DFT results

HfZr2TaMo2 (Imm2, no. 44), -1.5% biaxial strain in the (001) plane by DFT (PBEsol) → volume per atom 18.7 Å³ per atom